Relaxed structures from a DFT study of As on O's site at the threading edge (a-type) dislocation in ZnO (P63mc)

They can include metastable forms and reference structures, such as a clean host or a free molecule. Learned potentials proposed many of the starting structures, and made any amorphous part.

The defect in the dipole's cell (AsO339Zn340, charge +1), relaxed in r2SCAN:
680
Lattice="27.3351 0 0 1.646 28.0585 -0.0001 0 0 10.4225" pbc="T T T"
Zn 22.979 0.177 0.012
Zn 2.923 20.43 0.008
Zn 6.085 20.525 -0.001
Zn 25.079 22.904 0.008
Zn 28.372 23.094 0.008
Zn 4.359 23.24 0.007
Zn 22.931 25.428 0.004
Zn 19.506 25.558 0.013
Zn 16.069 25.789 0
Zn 2.555 25.854 0.016
Zn 5.955 25.991 0.002
O 24.36 20.11 1.776
O 27.652 8.597 1.947
O 15.035 8.652 1.948
O 3.371 8.831 1.94
O 11.996 8.866 1.938
O 6.218 9.221 1.927
O 9.157 9.244 1.923
O 19.795 11.316 1.944
O 22.887 11.282 1.941
O 25.963 11.399 1.94
O 16.739 11.477 1.944
O 1.641 11.64 1.939
O 13.727 11.692 1.94
O 4.594 11.943 1.933
O 10.778 11.976 1.931
O 7.683 12.098 1.937
O 21.352 14.14 1.933
O 24.397 14.194 1.926
O 18.326 14.303 1.939
O 15.324 14.529 1.943
O 27.387 14.458 1.934
O 3.046 14.706 1.943
O 12.331 14.757 1.941
O 6.117 14.883 1.947
O 9.252 14.897 1.945
O 22.888 16.997 1.918
O 19.896 17.112 1.929
O 25.824 17.27 1.917
O 16.911 17.367 1.948
O 21.507 19.972 1.931
O 22.985 0.118 2.013
O 19.599 0.155 1.993
O 16.203 0.291 1.986
O 26.437 0.302 1.989
O 2.552 0.504 1.987
O 12.776 0.495 1.981
O 5.98 0.671 1.986
O 9.364 0.666 1.984
O 17.946 2.918 1.979
O 21.31 2.854 1.984
O 24.674 2.894 1.983
O 0.77 3.052 1.978
O 14.548 3.063 1.975
O 4.227 3.268 1.98
O 11.112 3.281 1.979
O 7.675 3.468 1.993
O 19.66 5.625 1.967
O 22.977 5.612 1.967
O 16.33 5.717 1.964
O 26.316 5.682 1.965
O 2.379 5.852 1.963
O 12.953 5.885 1.963
O 5.843 6.154 1.976
O 9.497 6.182 1.977
O 21.33 8.428 1.952
O 18.161 8.497 1.952
O 24.507 8.46 1.95
O 1.498 17.485 1.953
O 13.894 17.562 1.951
O 4.558 17.672 1.959
O 7.685 17.737 1.956
O 10.817 17.697 1.953
O 18.578 20.198 1.959
O 27.248 20.245 1.961
O 2.954 20.444 1.97
O 15.541 20.359 1.961
O 6.096 20.531 1.964
O 9.271 20.541 1.962
O 12.432 20.48 1.96
O 20.77 22.828 1.976
O 17.506 23.023 1.972
O 28.355 23.074 1.996
O 4.354 23.235 1.982
O 14.226 23.179 1.97
O 7.654 23.293 1.974
O 10.943 23.273 1.97
O 22.926 25.429 2.026
O 19.484 25.584 2.006
O 26.398 25.586 2.006
O 2.531 25.819 2.001
O 16.059 25.785 1.985
O 5.946 25.975 1.986
O 9.313 26.015 1.981
O 12.672 25.95 1.98
As 24.427 21.982 2.13
Zn 22.93 18.811 2.538
Zn 19.606 2.05 2.605
Zn 22.999 2.037 2.607
Zn 16.208 2.176 2.599
Zn 26.431 2.199 2.602
Zn 2.55 2.392 2.599
Zn 12.78 2.38 2.595
Zn 5.995 2.564 2.598
Zn 9.355 2.559 2.596
Zn 21.314 4.74 2.595
Zn 17.971 4.798 2.594
Zn 24.661 4.782 2.594
Zn 0.718 4.932 2.591
Zn 14.603 4.939 2.589
Zn 4.167 5.142 2.592
Zn 11.173 5.155 2.592
Zn 7.676 5.372 2.595
Zn 19.725 7.494 2.592
Zn 22.927 7.483 2.591
Zn 26.121 7.546 2.589
Zn 16.548 7.576 2.59
Zn 1.927 7.678 2.587
Zn 13.435 7.707 2.586
Zn 4.953 7.87 2.587
Zn 10.423 7.891 2.584
Zn 21.331 10.285 2.587
Zn 24.463 10.316 2.585
Zn 18.212 10.354 2.587
Zn 27.554 10.45 2.583
Zn 15.153 10.507 2.583
Zn 3.234 10.679 2.578
Zn 12.143 10.714 2.575
Zn 6.182 11.048 2.594
Zn 9.2 11.069 2.592
Zn 22.892 13.126 2.579
Zn 19.783 13.163 2.58
Zn 25.982 13.243 2.576
Zn 16.742 13.33 2.58
Zn 1.643 13.489 2.578
Zn 13.741 13.546 2.578
Zn 4.641 13.777 2.591
Zn 10.748 13.813 2.588
Zn 7.691 13.929 2.597
Zn 21.345 15.974 2.568
Zn 24.451 16.02 2.566
Zn 18.311 16.148 2.58
Zn 27.414 16.295 2.579
Zn 15.326 16.382 2.584
Zn 3.094 16.543 2.596
Zn 12.31 16.602 2.59
Zn 6.146 16.724 2.599
Zn 9.241 16.739 2.597
Zn 19.948 18.946 2.558
Zn 25.856 19.065 2.61
Zn 16.994 19.216 2.595
Zn 1.505 19.318 2.611
Zn 13.946 19.412 2.593
Zn 4.558 19.519 2.607
Zn 10.835 19.548 2.596
Zn 7.69 19.588 2.6
Zn 19.064 22.001 2.602
Zn 15.823 22.201 2.591
Zn 2.747 22.289 2.601
Zn 12.562 22.335 2.592
Zn 6.025 22.388 2.6
Zn 9.296 22.4 2.596
Zn 21.127 24.656 2.629
Zn 17.709 24.878 2.603
Zn 28.215 24.934 2.629
Zn 14.322 25.045 2.596
Zn 4.288 25.101 2.609
Zn 10.978 25.14 2.598
Zn 7.644 25.16 2.601
Zn 22.9 27.388 2.621
Zn 19.502 27.465 2.615
Zn 26.42 27.534 2.607
Zn 2.53 27.704 2.611
Zn 16.081 27.664 2.601
Zn 12.676 27.831 2.597
Zn 5.955 27.857 2.602
Zn 9.32 27.893 2.601
Zn 26.847 22.033 2.668
Zn 24.686 25.082 2.711
Zn 7.696 8.373 2.768
Zn 22.103 21.673 2.782
O 1.923 7.682 4.548
O 13.443 7.7 4.548
O 4.942 7.871 4.542
O 10.438 7.885 4.538
O 18.206 10.343 4.55
O 24.468 10.315 4.548
O 27.561 10.448 4.546
O 15.145 10.493 4.548
O 3.239 10.683 4.543
O 12.135 10.709 4.541
O 6.203 10.997 4.54
O 9.178 11.017 4.538
O 19.769 13.143 4.54
O 22.898 13.121 4.539
O 25.997 13.243 4.539
O 16.723 13.311 4.545
O 1.646 13.498 4.547
O 13.725 13.534 4.546
O 4.652 13.761 4.548
O 10.729 13.791 4.545
O 7.689 13.906 4.548
O 21.314 15.936 4.52
O 24.466 16.016 4.52
O 18.282 16.12 4.541
O 27.387 16.335 4.548
O 22.893 18.724 4.465
O 19.888 18.891 4.51
O 19.62 2.036 4.594
O 22.998 2.045 4.594
O 16.22 2.178 4.587
O 26.421 2.214 4.588
O 2.543 2.411 4.587
O 12.785 2.389 4.585
O 5.987 2.562 4.59
O 9.359 2.555 4.59
O 21.315 4.747 4.575
O 17.979 4.798 4.575
O 24.658 4.796 4.574
O 0.712 4.948 4.572
O 14.61 4.945 4.572
O 4.166 5.158 4.578
O 11.171 5.166 4.579
O 7.671 5.327 4.596
O 19.728 7.495 4.559
O 22.927 7.487 4.558
O 16.554 7.57 4.555
O 26.118 7.551 4.554
O 7.7 8.05 4.6
O 21.331 10.282 4.55
O 15.311 16.37 4.553
O 3.084 16.546 4.56
O 12.296 16.59 4.555
O 6.142 16.714 4.559
O 9.232 16.728 4.557
O 16.991 19.209 4.564
O 25.671 19.199 4.559
O 1.424 19.344 4.578
O 13.945 19.405 4.564
O 4.529 19.516 4.576
O 10.83 19.542 4.565
O 7.678 19.583 4.569
O 19.164 21.983 4.608
O 26.854 22.122 4.649
O 15.856 22.201 4.585
O 2.754 22.292 4.586
O 12.572 22.335 4.577
O 6.025 22.387 4.582
O 9.298 22.4 4.577
O 21.184 24.616 4.634
O 24.736 24.747 4.616
O 17.733 24.873 4.6
O 28.206 24.973 4.614
O 4.281 25.112 4.598
O 10.98 25.147 4.584
O 14.332 25.05 4.587
O 7.64 25.168 4.587
O 22.949 27.323 4.615
O 19.531 27.451 4.61
O 26.392 27.526 4.596
O 2.515 27.73 4.599
O 16.095 27.67 4.593
O 12.682 27.837 4.588
O 5.946 27.868 4.592
O 9.318 27.901 4.589
O 22.359 21.479 4.722
Zn 5.89 6.194 5.145
Zn 9.449 6.224 5.141
Zn 22.862 16.918 5.146
Zn 19.61 0.164 5.226
Zn 22.98 0.176 5.225
Zn 16.206 0.302 5.212
Zn 26.442 0.351 5.221
Zn 2.563 0.54 5.211
Zn 12.777 0.512 5.204
Zn 5.984 0.682 5.206
Zn 9.368 0.674 5.203
Zn 17.946 2.932 5.203
Zn 21.305 2.886 5.208
Zn 24.675 2.932 5.205
Zn 0.776 3.087 5.198
Zn 14.547 3.079 5.195
Zn 4.236 3.297 5.194
Zn 11.109 3.302 5.191
Zn 7.677 3.451 5.196
Zn 19.655 5.637 5.192
Zn 22.976 5.629 5.192
Zn 16.322 5.721 5.182
Zn 26.323 5.699 5.183
Zn 2.4 5.867 5.166
Zn 12.934 5.889 5.164
Zn 21.328 8.427 5.191
Zn 18.159 8.489 5.189
Zn 24.507 8.46 5.188
Zn 15.038 8.638 5.185
Zn 27.651 8.592 5.185
Zn 3.363 8.83 5.183
Zn 12.009 8.858 5.181
Zn 6.238 9.179 5.199
Zn 9.149 9.202 5.195
Zn 19.786 11.297 5.19
Zn 22.889 11.273 5.19
Zn 25.97 11.392 5.186
Zn 16.728 11.459 5.186
Zn 1.643 11.639 5.183
Zn 13.722 11.679 5.183
Zn 4.61 11.922 5.188
Zn 10.767 11.954 5.185
Zn 7.685 12.08 5.197
Zn 21.338 14.102 5.186
Zn 24.407 14.177 5.184
Zn 18.304 14.274 5.185
Zn 15.308 14.512 5.185
Zn 27.39 14.468 5.181
Zn 3.06 14.695 5.195
Zn 12.317 14.741 5.19
Zn 6.125 14.871 5.199
Zn 9.248 14.885 5.197
Zn 19.862 17.061 5.19
Zn 16.892 17.349 5.191
Zn 25.792 17.302 5.18
Zn 1.497 17.484 5.211
Zn 13.88 17.549 5.198
Zn 4.562 17.66 5.209
Zn 7.685 17.729 5.206
Zn 10.81 17.689 5.202
Zn 21.406 19.809 5.209
Zn 18.567 20.173 5.212
Zn 27.172 20.26 5.242
Zn 2.931 20.434 5.226
Zn 15.533 20.353 5.208
Zn 6.09 20.525 5.215
Zn 9.269 20.539 5.209
Zn 12.429 20.476 5.207
Zn 17.554 23.006 5.226
Zn 4.376 23.243 5.224
Zn 14.242 23.181 5.211
Zn 7.663 23.3 5.211
Zn 10.951 23.278 5.208
Zn 19.491 25.569 5.23
Zn 16.064 25.792 5.212
Zn 2.564 25.864 5.23
Zn 5.958 25.994 5.215
Zn 9.318 26.027 5.208
Zn 12.676 25.961 5.206
Zn 24.044 20.096 5.253
Zn 20.92 22.747 5.293
Zn 25.257 23.004 5.302
Zn 28.455 23.124 5.272
Zn 22.899 25.436 5.266
Zn 26.476 25.692 5.276
O 6.217 9.225 7.138
O 9.156 9.244 7.134
O 4.591 11.949 7.145
O 10.776 11.976 7.142
O 7.681 12.099 7.148
O 21.337 14.104 7.139
O 24.398 14.184 7.139
O 18.313 14.284 7.149
O 27.377 14.485 7.15
O 22.853 16.896 7.091
O 19.862 17.073 7.145
O 25.784 17.318 7.144
O 21.395 19.836 7.139
O 19.623 0.135 7.215
O 22.985 0.146 7.215
O 16.22 0.271 7.202
O 26.429 0.309 7.208
O 2.553 0.507 7.199
O 12.784 0.486 7.194
O 5.981 0.669 7.198
O 9.367 0.663 7.196
O 17.952 2.908 7.191
O 21.307 2.86 7.195
O 24.674 2.903 7.194
O 0.77 3.055 7.189
O 14.554 3.054 7.187
O 4.228 3.269 7.191
O 11.115 3.277 7.191
O 7.676 3.467 7.205
O 19.658 5.624 7.178
O 22.976 5.614 7.178
O 16.331 5.71 7.175
O 26.317 5.685 7.176
O 2.381 5.854 7.174
O 12.955 5.88 7.174
O 5.843 6.156 7.187
O 9.499 6.179 7.188
O 21.329 8.424 7.163
O 18.158 8.49 7.162
O 24.508 8.46 7.161
O 15.033 8.647 7.16
O 27.653 8.6 7.158
O 3.37 8.836 7.152
O 11.995 8.863 7.15
O 19.789 11.3 7.153
O 22.888 11.275 7.152
O 25.965 11.4 7.15
O 16.733 11.469 7.155
O 1.637 11.652 7.152
O 13.724 11.69 7.152
O 15.318 14.527 7.154
O 3.039 14.72 7.156
O 12.327 14.758 7.153
O 6.113 14.885 7.158
O 9.248 14.898 7.157
O 16.896 17.364 7.159
O 1.474 17.514 7.17
O 13.885 17.564 7.162
O 4.546 17.673 7.17
O 7.678 17.737 7.168
O 10.81 17.699 7.164
O 18.552 20.192 7.17
O 24.047 20.161 7.185
O 27.139 20.29 7.186
O 2.909 20.441 7.187
O 15.529 20.364 7.17
O 6.077 20.527 7.179
O 9.262 20.54 7.174
O 12.425 20.482 7.171
O 25.034 22.897 7.171
O 17.582 22.994 7.205
O 28.377 23.096 7.231
O 4.351 23.229 7.198
O 14.251 23.173 7.187
O 7.654 23.29 7.187
O 10.95 23.271 7.184
O 19.523 25.537 7.221
O 26.427 25.633 7.242
O 2.542 25.829 7.211
O 16.077 25.769 7.198
O 12.679 25.945 7.191
O 5.948 25.974 7.198
O 9.315 26.013 7.192
O 20.983 22.729 7.269
O 22.942 25.419 7.251
Zn 22.455 21.431 7.74
Zn 19.614 2.032 7.815
Zn 22.997 2.045 7.819
Zn 16.215 2.161 7.81
Zn 26.427 2.202 7.814
Zn 2.55 2.395 7.811
Zn 12.784 2.373 7.806
Zn 5.995 2.563 7.809
Zn 9.357 2.557 7.808
Zn 21.312 4.742 7.807
Zn 17.972 4.789 7.804
Zn 24.661 4.788 7.806
Zn 0.718 4.934 7.802
Zn 14.605 4.932 7.8
Zn 4.168 5.143 7.804
Zn 11.174 5.152 7.803
Zn 7.677 5.372 7.806
Zn 19.723 7.492 7.803
Zn 22.928 7.484 7.802
Zn 26.123 7.548 7.8
Zn 16.546 7.57 7.801
Zn 1.928 7.68 7.798
Zn 13.434 7.702 7.797
Zn 4.952 7.873 7.797
Zn 10.421 7.889 7.795
Zn 18.206 10.345 7.799
Zn 21.33 10.281 7.798
Zn 24.466 10.316 7.796
Zn 15.148 10.502 7.795
Zn 27.556 10.453 7.794
Zn 3.23 10.685 7.788
Zn 12.14 10.712 7.786
Zn 6.178 11.052 7.805
Zn 9.197 11.069 7.803
Zn 19.768 13.142 7.794
Zn 22.892 13.119 7.789
Zn 25.988 13.244 7.787
Zn 16.728 13.319 7.792
Zn 1.633 13.506 7.788
Zn 13.735 13.543 7.789
Zn 4.632 13.785 7.802
Zn 10.744 13.813 7.799
Zn 7.687 13.931 7.808
Zn 21.308 15.929 7.785
Zn 24.447 16.014 7.778
Zn 18.276 16.122 7.793
Zn 27.377 16.336 7.789
Zn 15.312 16.379 7.795
Zn 3.068 16.562 7.808
Zn 12.302 16.603 7.801
Zn 6.135 16.727 7.811
Zn 9.234 16.741 7.808
Zn 22.831 18.674 7.757
Zn 19.861 18.894 7.818
Zn 16.97 19.214 7.805
Zn 25.659 19.176 7.765
Zn 1.407 19.359 7.82
Zn 13.937 19.415 7.806
Zn 4.524 19.522 7.813
Zn 10.829 19.55 7.807
Zn 7.677 19.589 7.811
Zn 19.185 21.96 7.805
Zn 26.718 22.122 7.775
Zn 15.865 22.199 7.798
Zn 2.737 22.288 7.831
Zn 12.576 22.336 7.802
Zn 6.024 22.386 7.813
Zn 9.3 22.399 7.807
Zn 21.188 24.609 7.847
Zn 24.723 24.69 7.814
Zn 17.732 24.86 7.817
Zn 14.332 25.041 7.808
Zn 28.211 24.956 7.841
Zn 4.287 25.099 7.82
Zn 10.981 25.139 7.809
Zn 7.645 25.159 7.813
Zn 22.948 27.336 7.835
Zn 19.526 27.432 7.819
Zn 26.393 27.523 7.837
Zn 2.524 27.711 7.821
Zn 16.091 27.651 7.811
Zn 12.68 27.827 7.809
Zn 5.954 27.856 7.814
Zn 9.321 27.891 7.813
Zn 7.694 8.376 7.98
O 10.438 7.884 9.75
O 9.178 11.017 9.749
O 25.999 13.239 9.749
O 21.316 15.926 9.74
O 24.46 16.011 9.734
O 22.852 18.682 9.702
O 25.686 19.184 9.736
O 22.496 21.473 9.736
O 19.618 2.038 9.804
O 22.998 2.047 9.81
O 16.219 2.175 9.797
O 26.423 2.213 9.801
O 2.544 2.409 9.799
O 12.785 2.388 9.795
O 5.987 2.561 9.802
O 9.359 2.554 9.801
O 21.314 4.748 9.788
O 17.978 4.799 9.785
O 24.658 4.797 9.787
O 0.713 4.948 9.784
O 14.61 4.944 9.783
O 4.166 5.157 9.79
O 11.171 5.165 9.79
O 7.671 5.327 9.807
O 19.727 7.495 9.77
O 22.927 7.487 9.77
O 16.553 7.571 9.766
O 26.119 7.551 9.766
O 1.923 7.681 9.759
O 13.443 7.7 9.759
O 4.942 7.871 9.752
O 7.7 8.05 9.811
O 18.205 10.342 9.762
O 21.33 10.281 9.762
O 24.469 10.314 9.76
O 27.562 10.447 9.757
O 15.145 10.494 9.76
O 3.239 10.682 9.754
O 12.135 10.71 9.752
O 6.203 10.997 9.752
O 19.765 13.141 9.755
O 22.897 13.117 9.751
O 16.724 13.313 9.758
O 1.648 13.497 9.756
O 13.725 13.535 9.758
O 4.651 13.763 9.759
O 10.729 13.791 9.757
O 7.689 13.906 9.76
O 18.286 16.126 9.755
O 27.386 16.332 9.758
O 15.313 16.371 9.764
O 3.079 16.55 9.771
O 12.297 16.59 9.766
O 6.14 16.715 9.771
O 9.232 16.729 9.768
O 19.906 18.914 9.774
O 16.994 19.21 9.776
O 1.409 19.354 9.788
O 13.947 19.406 9.777
O 4.524 19.517 9.783
O 10.83 19.543 9.777
O 7.677 19.584 9.779
O 19.199 21.975 9.808
O 26.751 22.128 9.773
O 15.867 22.199 9.791
O 2.723 22.294 9.817
O 12.575 22.336 9.787
O 6.015 22.388 9.794
O 9.296 22.401 9.788
O 24.738 24.704 9.841
O 17.741 24.873 9.812
O 28.199 24.966 9.838
O 4.277 25.11 9.809
O 10.98 25.147 9.795
O 14.335 25.05 9.798
O 7.639 25.167 9.798
O 22.951 27.328 9.838
O 19.531 27.443 9.814
O 26.389 27.524 9.833
O 2.516 27.723 9.811
O 16.095 27.667 9.802
O 12.682 27.836 9.798
O 5.946 27.866 9.803
O 9.318 27.899 9.8
O 21.204 24.611 9.855
Zn 24.053 20.14 10.193
Zn 19.606 0.162 10.419
Zn 16.209 0.297 10.417
Zn 26.444 0.344 10.42
Zn 2.562 0.536 10.42
Zn 12.778 0.51 10.414
Zn 5.984 0.681 10.416
Zn 9.369 0.673 10.414
Zn 17.944 2.932 10.411
Zn 21.302 2.886 10.418
Zn 24.677 2.932 10.414
Zn 0.777 3.086 10.408
Zn 14.547 3.078 10.405
Zn 4.236 3.296 10.405
Zn 11.109 3.301 10.402
Zn 7.677 3.45 10.406
Zn 19.654 5.637 10.403
Zn 22.976 5.629 10.403
Zn 16.321 5.721 10.393
Zn 26.324 5.699 10.394
Zn 2.401 5.867 10.378
Zn 12.934 5.889 10.375
Zn 5.89 6.194 10.355
Zn 9.449 6.223 10.353
Zn 21.328 8.426 10.402
Zn 18.157 8.488 10.401
Zn 24.507 8.458 10.4
Zn 15.037 8.639 10.396
Zn 27.652 8.592 10.396
Zn 3.363 8.831 10.394
Zn 12.009 8.858 10.392
Zn 6.237 9.18 10.41
Zn 9.149 9.202 10.406
Zn 19.785 11.294 10.404
Zn 22.89 11.269 10.401
Zn 25.972 11.39 10.397
Zn 16.727 11.46 10.399
Zn 1.644 11.64 10.392
Zn 13.722 11.679 10.395
Zn 4.609 11.924 10.398
Zn 10.767 11.954 10.396
Zn 7.685 12.08 10.408
Zn 21.337 14.092 10.402
Zn 24.41 14.171 10.391
Zn 18.304 14.277 10.399
Zn 15.307 14.513 10.397
Zn 27.391 14.468 10.386
Zn 3.057 14.698 10.403
Zn 12.317 14.741 10.401
Zn 6.124 14.872 10.41
Zn 9.248 14.886 10.408
Zn 22.861 16.895 10.397
Zn 19.87 17.064 10.397
Zn 25.789 17.311 10.365
Zn 16.892 17.35 10.404
Zn 1.488 17.493 10.412
Zn 13.881 17.55 10.41
Zn 4.559 17.662 10.418
Zn 7.684 17.73 10.416
Zn 10.81 17.689 10.413
Zn 21.442 19.871 10.396
Zn 18.561 20.188 10.421
Zn 27.148 20.285 10.421
Zn 15.535 20.356 10.421
Zn 9.268 20.539 10.419
Zn 12.43 20.477 10.418
Zn 21.004 22.707 10.41
Zn 17.578 23 10.414
Zn 14.25 23.179 10.415
Zn 7.658 23.298 10.421
Zn 10.952 23.277 10.417
Zn 26.435 25.653 10.417
Zn 9.318 26.025 10.419
Zn 12.678 25.959 10.417
